{"formula": "rhombohedral Bi2Se3", "sg": "R-3m, no. 166", "case": "Mg interstitial defect, chemical potentials referenced to the elemental phases", "xc": "rev-vdW-DF2 with HSE06 band edges", "remark": "a lower state may be missing; not checked against measurements", "defect formation energy E^f for a mid-gap Fermi level [eV]": -1.90, "q minimizing the formation energy E_f(q) at E_F = E_g/2 above the VBM [e]": 2}
{"formula": "bare rutile SnO2(110)", "case": "etch step *Sn + *OH + HBr(g) → *Sn-Br + H2O(g) (HBr turning OH into H2O; once the site has reacted with 1 HBr), 1.29 nm² cell", "xc": "rev-vdW-DF2//r²SCAN+rVV10", "remark": "not checked against measurements; a better way to the gas may need less; sensitive to the slab's thickness", "energy required to desorb the volatile reaction product [eV]": 1.96}
{"formula": "diffusion of Ti along the fcc Al Σ5 (210)[001] symmetric tilt GB", "xc": "PBEsol", "remark": "the same calculation in r2SCAN missed its lab check", "E(substitutional Ti) − E(most stable Ti state there) [eV]": 0.00, "energy of the Ti–vacancy complex on Al sites above the most stable Ti configuration there [eV]": 0.33, "energy of the Ti interstitial/interstitialcy relative to the lowest-energy Ti configuration there [eV]": 0.21}
{"formula": "gas-phase dissociation YPhCl2 → YPhCl + Cl", "xc": "B2GP-PLYP-D3(BJ)//ωB97X-D3(BJ)", "remark": "not checked against measurements", "bond dissociation energy (BDE) at 0 K [eV]": 5.34}
{"formula": "six-coordinate site of α-AlF3(01-12)", "case": "reaction Al* + 3 F* + SiI4(g) → Al vacancy + AlF2I(g) + SiFI3(g) at a top Al atom (originally bonded to 6 F), surface unit cell of 1.92 nm²", "xc": "RPBE//r²SCAN+rVV10", "remark": "r2SCAN+rVV10 missed its lab check on which materials etch", "net reaction energy per atom removed [eV]": 3.11}
{"formula": "monoclinic ZrO2 (zirconium oxide)", "sg": "P21/c, no. 14", "case": "baddeleyite lattice, a < b < c, β = 99°, stretched along [001], other σ_ij = 0", "xc": "HSE06 on r²SCAN geometries", "remark": "the same calculation in r2SCAN missed its lab check; the functionals may not fail in the same way", "estimated ideal tensile strength σ_ideal at the r2SCAN peak-stress strain [GPa]": 15.6}
{"formula": "transition state of the gas-phase ligand exchange CrO2Cl2 + Al(N(CH3)2)3 → CrO2(N(CH3)2)Cl + Al(N(CH3)2)2Cl", "case": "reaction path with 2S+1 = 1", "xc": "ωB97X-D3(BJ)", "incipient Al–Cl bond distance [Å]": 2.88, "Mayer's bond order for the nascent aluminum-chlorine bond": 0.13}
{"formula": "β-Si3N4", "sg": "P63/m", "case": "Pd on Si's site, charge -3, spin 1/2, about C1 symmetry, nucleus: N with 3 Si at 1.68 to 2.12 Å and 1 Pd at 2.06 Å, 2.06 Å from the atom with the most spin", "xc": "PBEsol on HSE06 geometries", "¹⁴N Fermi contact hyperfine constant [MHz]": 0.78, "¹⁴N dipolar HFCC A_dip (A∥ = A_iso + 2A_dip) [MHz]": 2.30, "¹⁴N quadrupole coupling constant e²qQ/h [MHz]": 1.07, "net spin within the atom's Voronoi cell [electrons]": 0.042}
{"formula": "alpha-quartz GeO2", "sg": "P3121", "case": "F on O's site next to Y on Ge's site, charge +1, spin 1/2, about C1 symmetry, nucleus: Ge with 4 O at 1.73 to 1.74 Å, 3.6 Å from the atom with the most spin", "xc": "PBEsol on HSE06 geometries", "remark": "the isotropic part lacks core polarization", "⁷³Ge Fermi contact hyperfine interaction [MHz]": 1.08, "b(⁷³Ge) (hyperfine tensor with A∥ = a + 2b) [MHz]": -0.07}
{"formula": "Zn2SiO4 (amorphous)", "case": "reaction Si-O + H2 → Si-H + H-O of one molecule with one Si-O bond, one scissile bond (1.6 Å, chosen for a low TS), attacked Si center bound to 4 O, leaving-group O to 1 Si and 1 Zn at 109° to the scissile bond", "xc": "transition-state theory on r²SCAN+rVV10", "remark": "not checked against measurements; a learned potential made the glass; may be several orders of magnitude too high; the search is unsure in glasses with a metal; reducing the cations instead may be far more favourable; the highest of 2 saddles; includes the molecule's move from another atom, where it may react more easily; rough, as the saddle's unstable mode wasn't resolved; a higher saddle may lie on the way; no tunnelling or back reaction", "lg k at 25 °C (rate constant k in s⁻¹, reactant molecule already beside the bond)": -7.6}
{"formula": "zinc-blende GaAs", "sg": "F-43m", "case": "As on Ga's site next to a vacancy of Ga, charge 0, spin 1/2, about C1 symmetry, nucleus: As with 4 As at 2.48 Å, part of the defect, 4.67 Å from the atom with the most spin", "xc": "HSE06", "remark": "probably depends on the cell's size; rough, as it's sensitive to the k-mesh; the isotropic part lacks core polarization; in a test radical the isotropic part was over 25% off the all-electron value", "principal HFCC A(⁷⁵As), smallest in magnitude [MHz]": -8.94, "⁷⁵As principal hyperfine coupling constant of intermediate magnitude [MHz]": -9.55, "⁷⁵As principal hyperfine coupling constant of largest magnitude [MHz]": -10.0}
{"formula": "dissociation of adsorbed AlH(CH3)2 into adsorbed AlH(CH3) and CH3 on the Al/Ir-terminated IrAl(110) surface bearing 2.9 PF3 per nm²", "case": "1.02 nm² surface supercell", "xc": "harmonic transition-state theory on rev-vdW-DF2", "remark": "this method missed its lab check on clean surfaces' barriers; the layer rearranges into a higher form than its reference, and a lower one may exist", "log10 of the reactive sticking coefficient at 300 °C, neglecting site blocking by the layer": 0.0}